Computed values

## MgCd₄Se₅ (space group R3m, rhombohedral), biaxially strained by +2.4% in the (0001) plane
DFT (PBEsol) results
volume per atom: 28.5 Å³ per atom

## MnAlSi (space group I4mm, tetragonal)
DFT-LDA results
volume per atom: 11.5 Å³ per atom

## Fe₂CoNi₃ (space group P2/m, monoclinic)
DFT-LDA results
volume per atom: 10.3 Å³ per atom

## HfNbRuN3 (space group P312)
r2SCAN+rVV10 results
volume per atom: 10.8 Å³ per atom

## ScIn₂Ga₂N₅ (space group R3m, rhombohedral)
r2SCAN+D3(BJ) results
volume per atom: 13.5 Å³ per atom

## Ba₂SrIn₃Sn₃H₃ (space group R3, rhombohedral)
PET-OMat-S (machine-learned potential) results
volume per atom: 26.5 Å³ per atom

## HfCuAl₂ (space group P4/mmm, tetragonal)
revTPSS results
volume per atom: 15.6 Å³ per atom

## AlZn₃GaSe₆ (space group R3m, rhombohedral)
r2SCAN+D3(BJ) results
volume per atom: 22.4 Å³ per atom

## Ge₂SnTe₄ (space group C2/m, monoclinic)
rev-vdW-DF2 results
volume per atom: 31.4 Å³ per atom

## AgAlCl₄ (space group I-4, tetragonal)
rVV10 results
remark: doubtful: it relaxed to a cell whose proportions differ from the given one's by over 8%
volume per atom: 26.9 Å³ per atom

## InAl₃Sb₄ (space group Cm, monoclinic)
r2SCAN meta-GGA results
volume per atom: 30.8 Å³ per atom

## AlCo2Ni (space group P4/mmm)
HSE06 hybrid DFT results
remark: doubtful: it relaxed to a cell whose proportions differ from the given one's by over 8%
volume per atom: 11.7 Å³ per atom